DFT results

diamond cubic Si (space group Fd-3m), interstitial N next to interstitial O, charge +1, atom: N with 3 Si at 1.72 to 1.75 Å, part of the defect by PBEsol ΔSCF on r2SCAN geometries (remark: such values missed their lab check; one k-point can split like atoms by about 0.3 eV) → N 1s core-level binding energy shift relative to substitutional N on the Si site in charge state -1 0.53 eV
CCC* → C2* + C* on Ru(101̄5) by harmonic transition-state theory on rev-vdW-DF2 (remark: this method missed its lab check on barriers) → log10(k1/s⁻¹), forward step, T = 200 °C 3.4, log10(k1/s⁻¹), forward step, T = 300 °C 5.1, log10(k1/s⁻¹), forward step, T = 400 °C 6.3, log10 of the reverse rate constant in s⁻¹ at 300 °C, per site at unit coverages -3.4
hexagonal lanthanum oxide, H in an interstitial position complexed with H in an interstitial position (Hᵢ–Hᵢ), charge +2, at a 4-fold site of O, C1 but nearly Cs symmetry, local vibrational mode: the highest of 6, shared by the defect's H and H by HSE06 at r2SCAN's lattice → harmonic frequency ω 3281 cm-1
amorphous phase of In-Ga-Zn-O with 3:2:1 cation stoichiometry, O atom (bonded to 2 In and 1 Ga; 2.87 Å from the defect) at an O vacancy holding two H (charge 0; as two H on metals; the missing O was bonded to 2 In, 1 Ga and 1 Zn; nearest metals Zn at 1.9 Å, Ga at 2.1 Å, In at 2.5 Å, In at 3.1 Å and In at 3.6 Å) by r²SCAN (remark: not checked against measurements; a learned potential made the glass; with the core hole its sign may differ) → initial-state chemical shift of the O 1s binding energy from its mean in the defect-free film -0.26 eV, initial-state ΔBE(O 1s) vs. the same atom without the defect 0.09 eV
unsupported 5-cation-layer HfO₂ (101) slab cleaved from the tetragonal P42/nmc phase, indexed on a 3.6 × 3.6 × 5.2 Å cell, with 3 H2O taken up on each face per 45 Å² cell by r2SCAN on r2SCAN+rVV10 geometries (remark: not checked against measurements; it may have no barrier to the lower form; only metastable) → excess energy over the bulk monoclinic (P21/c) polymorph and free H₂O molecules at 0 K 124.0 meV per cation
theta-Al2O3 (space group C2/m), Hf on Al's site next to Si on Al's site, charge 0, Cs symmetry, atom: the defect's Si, with 4 O as neighbours by HSE06 at r2SCAN's lattice → Einstein frequency along the stiffest axis (all other atoms fixed) 532 cm-1
gas-phase reaction SiH2I2 + H2O → SiHI2(OH) + H2 by CCSD(T)//PBE0-D3(BJ) → ΔrH(298 K) -88.8 kJ mol⁻¹
dissociation step EtC5H5(ad) → EtC5H4(ad) + H(ad) on the Rh(211) facet, EtCpH: 1-ethylcyclopentadiene by harmonic transition-state theory on RPBE//rev-vdW-DF2 → log10(k1/s⁻¹), forward step, T = 200 °C 7.4, log10(k1/s⁻¹), forward step, T = 300 °C 8.4, log10(k1/s⁻¹), forward step, T = 400 °C 9.1, log10 of the reverse rate constant in s⁻¹ at 300 °C, per site at unit coverages 5.1, log10 of the reaction probability per gas-surface collision at 300 °C -0.1
organosilicate glass (SiCOH) with CH3/Si = 2/3 (Si₂₇C₁₈O₄₅H₅₄ model), reaction Si-CH3 + H2 → Si-H + CH4 of one molecule with one Si-CH3 bond, at one 1.84 Å bond picked as typical, with the attacked Si bonded to 3 O and 1 C, and the leaving C to 3 H and 1 Si at angles of 110°, 110° and 111° to the bond by r2SCAN+rVV10 (remark: this method missed its lab check on reaction energies; the glass is a bond-switching model) → ΔEr (free gas + empty glass → reacted glass + free gaseous byproduct, < 0 if favorable) 0.01 eV
B2 RuAl (space group Pm-3m), averaged over orientations, single crystal with fully diffuse surfaces by RPBE + a Boltzmann size-effect model (remark: not checked against measurements; its bulk resistivity comes from a calculation that missed its lab check) → ρ_film (5 nm, 295 K) 13.0 micro-ohm cm, ρ_film (10 nm, 295 K) 10.1 micro-ohm cm, ρ_film (20 nm, 295 K) 8.61 micro-ohm cm, ρ_film (50 nm, 295 K) 7.75 micro-ohm cm
amorphous Si₃N₄ with 4.3×10¹⁴ cm⁻² NH₂ and 4.3×10¹⁴ cm⁻² NH, reaction [C5H7O2]* + HfCp(OMe)3 → OMe* + [C5H7O2]Hf(C5H5)(OMe)2 (HfCp(OMe)3 = (cyclopentadienyl)trimethoxohafnium) at a full inhibitor layer of acetylacetone (enol) (bound by Hacac + NH2* → C5H7O2* + NH3; 3.4 per nm²), less one molecule per cell,, 1.16 nm² cell, gas at 10 Pa by transition-state theory on rev-vdW-DF2//r2SCAN+rVV10 (remark: not checked against measurements; an unconfirmed saddle; its edge-sharing tetrahedra may be unusually reactive; one patch of a glass that a learned potential made; the slab has a lower form; with estimated vibrations) → decadic logarithm of the rate coefficient in s⁻¹ for reaction out of the adsorbed state at 250 °C -13.7
iridium (Ir) (space group Fm3̄m), intrinsic stacking fault on (111), under 2% tensile biaxial strain in the plane by LDA on r2SCAN geometries (remark: not checked against measurements) → planar fault energy 342 mJ/m²
MgO (space group Fm-3m), in tension along [111], other stresses relaxed by r²SCAN → strain energy at 15% tensile strain 217.0 meV/atom
clean (110) facet of W, reaction Hf(MeCp)2Me(OMe) → C14H19HfO* + H* (by C-H scission; Hf(MeCp)2Me(OMe) = methoxo(methyl)bis(methylcyclopentadienyl)hafnium), 1.13 nm² cell by RPBE//r2SCAN+rVV10 (remark: r2SCAN+rVV10 missed its lab check on barriers; crowded by its periodic images; the adsorbed molecule has a nearly broken bond) → Ea from the adsorbed state 0.18 eV
Al(C₂H₅)₃Cl* → Al(C₂H₅)₃* + Cl* on Al/Rh-terminated RhAl(110) by r2SCAN+rVV10//rev-vdW-DF2 (remark: the same calculation in rev-vdW-DF2 missed its lab check; the barrier may be too low, as DFT didn't follow the whole path) → activation energy (Ea) relative to the adsorbed reactant state 0.39 eV
zinc-blende boron nitride, boron–nitrogen divacancy (VB–VN), charge -1, spin 1/2, about Cs symmetry, nucleus: B with 4 N at 1.51 to 1.59 Å, 1.51 Å from the atom with the most spin by HSE → ¹¹B nuclear quadrupole coupling eQV_zz/h 0.48 MHz, EFG asymmetry parameter η 0.64, spin-up minus spin-down electron count in the atom's Voronoi cell -0.008 electrons, spin-up minus spin-down s occupation in the atom's PAW sphere -0.004 electrons, Np↑ − Np↓ in the atom's PAW sphere -0.013 electrons
initially clean Al(100) after adsorption of 12.6 H atoms per nm², reaction H(g) → H(surface), 1.27 nm² cell by RPBE//r2SCAN+rVV10 (remark: r2SCAN+rVV10 missed its lab check) → mean reaction energy between zero coverage and this coverage -2.15 eV
Pd₂SrP₂ (space group I4/mmm), r2SCAN structure by r²SCAN → product of bulk resistivity and electron mean free path for current along a, with constant mean free path 16.7 ×10⁻¹⁶ Ω m², ρ₀λ product along c (constant mean free path approximation) 10.1 ×10⁻¹⁶ Ω m², ρ0λ from the directionally averaged conductivity in the constant-mean-free-path approximation 13.7 ×10⁻¹⁶ Ω m²
gas-phase dissociative ionization e⁻ + In(tBu)3 → In(tBu)2⁺ + tBu + 2 e⁻ by B2GP-PLYP-D3(BJ)//ωB97X-D3(BJ) (remark: not checked against measurements) → reaction threshold energy from thermochemistry at 0 K 7.52 eV
amorphous InGaZnO4 of low density (4.75 g/cm³), O atom (bonded to 2 In and 1 Ga; 3.24 Å from the defect) at interstitial H (charge -1; as a hydroxyl; nearest metals Zn at 2.3 Å, Ga at 2.3 Å, In at 2.6 Å, In at 2.8 Å and In at 2.8 Å) by r²SCAN (remark: not checked against measurements; a learned potential made the glass; it may ionize in a larger cell; metals trap two of the electrons, and in HSE06 such forms are almost never as stable as charge +1; includes a lasting rearrangement of the glass; without the cell's charged background, about 0.2 eV higher per unit of positive charge; with the core hole its sign may differ) → initial-state chemical shift of the O 1s binding energy from its mean in the defect-free film -0.61 eV, initial-state ΔBE(O 1s) vs. the same atom without the defect -0.78 eV
interstitial H in amorphous In-Ga oxide (In:Ga = 1:1), 180-atom sample no. 4 by DD-PBE0 + transition-state theory with r2SCAN prefactors (remark: a learned potential made the glass; the activation energy is too high, to judge by measurements) → log10 of the defect diffusion coefficient in cm²/s at 100 °C, with the Fermi level at the CBM and trapping at charge -1 -21.9, log10 of the defect diffusion coefficient in cm²/s at 200 °C, with the Fermi level at the CBM and trapping at charge -1 -17.4, log10 of the defect diffusion coefficient in cm²/s at 300 °C, with the Fermi level at the CBM and trapping at charge -1 -14.5, log10 of the defect diffusion coefficient in cm²/s at 400 °C, with the Fermi level at the CBM and trapping at charge -1 -12.4
the reaction Ir(C2H4)(Cp)* → Ir(C2H4)* + (Cp)* on Al/Ir-terminated IrAl(110) by r2SCAN+rVV10//rev-vdW-DF2 (remark: the same calculation in rev-vdW-DF2 missed its lab check) → activation energy (Ea) relative to the adsorbed reactant state 0.81 eV
product complex of the gas-phase silylation Ir(EtCp)(chd) + SiH4 → Ir(SiH3)(chd) + EtCpH, singlet; EtCpH: 1-ethylcyclopentadiene, chd: 1,3-cyclohexadiene by PW6B95-D3(BJ)//ωB97X-D3(BJ) (remark: not checked against measurements) → relative enthalpy ΔH at 298 K (isolated reactants taken as zero) -17.8 kJ mol⁻¹
methylated amorphous SiO₂ with 2.8 × 10¹⁴ Si-CH₃/cm² and 1.4 × 10¹⁴ OH/cm² (SiOCH model), reaction O-[C3H9Si]* + Ru(EtCp)(dmpd) → O-Ru(EtCp)* + [C3H9Si]dmpd (Ru(EtCp)(dmpd) = (2,4-dimethylpentadienyl)(ethylcyclopentadienyl)ruthenium) at a full inhibitor layer of (dimethylamino)trimethylsilane (bound by SiMe3(NMe2) + H* → SiC3H9* + C2H7N; 0.7 per nm²), 1.45 nm² cell by ωB97M-V//r2SCAN+rVV10 (remark: not checked against measurements; one patch of a glass that a learned potential made; the slab may have a lower form) → TS energy relative to separated reactants 2.50 eV, Ea from the adsorbed state 3.29 eV, energy of the adsorbed products relative to the separated reactants 1.11 eV, ΔEr for non-interacting reactants going to non-interacting products 2.84 eV
Mg adatom defect in free-standing monolayer WSe₂ (2H phase) by HSE (remark: such values missed their lab check) → ε(+/0) − Ev 0.71 eV, Ec − ε(+/0) 1.37 eV, Fermi-level position of the +1/0 charge-state transition, with the vacuum level as zero -4.77 eV
amorphous hydrogenated silicon nitride (SiN:H) with 20 atomic percent hydrogen (simulation cell Si₄₄N₆₂H₂₆), one CH4 molecule, at one cell's lowest site, centred 2.09 Å from the nearest atom of the undisturbed glass, closest contact H to H 1.94 Å by PBE0-D3(BJ) on r2SCAN+rVV10 geometries (remark: not checked against measurements; the glass is a bond-switching model) → incorporation energy E_inc (free-gas reference, negative means bound) 0.27 eV
gaseous (cyclopentadienyl)tris(dimethylamido)hafnium (HfCp(NMe2)3), C atom (bonded to 3 H and N; one of 6 alike), isolated molecule by r2SCAN+rVV10 → smallest bond length d(C–H) 1.09 angstrom, maximum bond distance r_max(C–H) 1.10 angstrom, interatomic distance between bonded C and N atoms 1.45 angstrom
gas-phase dissociation HfCl(NMe2)3⁻ → Hf(NMe2)3 + Cl⁻ by ωB97M-V//ωB97X-D3(BJ) (remark: not checked against measurements; the ion is at best metastable; a dipole-bound anion wouldn't show in this basis) → 0 K dissociation energy 1.72 eV
Ti(C₂H₅)I₃* → TiI₃* + C₂H₅* on Al-terminated Al₃Ti(110) by r2SCAN+rVV10//rev-vdW-DF2 (remark: this method puts whole depositions too far uphill; may include the slab's own magnetism) → reaction energy with each species adsorbed separately 0.13 eV
CuAu-I ordered InGaAs2 (space group P-4m2), interstitial H next to interstitial H, In and Ga in alternate (001) planes (the real alloy is mostly random), charge 0 by r²SCAN (remark: such values missed their lab check, which had only other elements; one k-point can split like atoms by about 0.3 eV) → In 3d binding-energy shift from the defect-free crystal in the initial-state approximation (average of 2 atoms 2.9 Å from the defect center) 0.04 eV, In 3d binding-energy shift from the defect-free crystal in the initial-state approximation (average of 2 atoms 3.0 Å from the defect center) 0.03 eV, Ga 2p binding-energy shift from the defect-free crystal in the initial-state approximation (average of 2 atoms 3.0 Å from the defect center) 0.07 eV, Ga 2p binding-energy shift from the defect-free crystal in the initial-state approximation (average of 4 atoms 5.1 Å from the defect center) -0.07 eV
H/Si₀.₅Ge₀.₅(100)-(2×1) at a coverage of one H on each dimer atom, etch step (*Ge)(*GeH)(*Si)SiH + HF(g) → (*GeH)(*Si)SiHF + *GeH (HF breaking the Si-Ge back bond), at the Si that starts bonded to H at 1.49, Si at 2.36, Ge at 2.40 and Ge at 2.45 Å, whose 2.40 Å bond breaks, 1.22 nm² cell by RPBE//r2SCAN+rVV10 (remark: not checked against measurements; one random arrangement of the alloy) → reactant adsorption energy (negative if bound) 0.01 eV, ΔE (separated reactants → product) 0.06 eV
outward diffusion of H at the Ni/Si-terminated NiSi(010) surface, axes b < a < c, 1.7 H atoms/nm², from its most stable site up to 2.15 Å deep to that on the surface, no tunneling by rev-vdW-DF2 + harmonic transition-state theory (remark: not checked against measurements) → log10 k (k in s⁻¹) at 200 °C 12.0, log10 k (k in s⁻¹) at 300 °C 12.2, log10 k (k in s⁻¹) at 400 °C 12.4